{"compound": "rock-salt CsCl", "space_group": "Fm3̄m", "system": "(001) surface plane, 3.5 Å slab", "method": "DFT-r2SCAN", "IP [eV]": 5.92, "observed": "CsCl (Pm-3m): ionisation energy 7.71 eV (photoelectric threshold)"}